{"formula": "orthorhombic LiEr₂S₂O₈F₃", "sg": "Pbcn", "xc": "r²SCAN", "remark": "4f levels left out", "energy above hull [meV/atom]": 0.0, "density [g/cm³]": 5.26}
{"formula": "AgMg2WO6", "sg": "P1", "xc": "r²SCAN", "energy above hull [meV/atom]": 96, "cohesive energy [eV/atom]": 5.25, "density [g/cm³]": 6.37, "formation energy with spin-orbit coupling [eV/atom]": -2.117}